Formula  Theory  Remark  Result
gas-phase reaction GaMe3(OMe2) → GaMe3 + Me2O  a collision-limit estimate on PBE0-D3(BJ)  not checked against measurements  log10 of the upper-bound first-order rate constant (s⁻¹) in the high-pressure limit at 200 °C 12.7
gas-phase reaction PPh3 → PPh2 + Ph  a collision-limit estimate on ωB97M(2)//PBE0-D3(BJ)  not checked against measurements  log10 of the upper-bound first-order rate constant (s⁻¹) in the high-pressure limit at 200 °C -18.1; log10 of the upper-bound first-order rate constant (s⁻¹) in the high-pressure limit at 300 °C -11.3; log10 of the upper-bound first-order rate constant (s⁻¹) in the high-pressure limit at 400 °C -6.5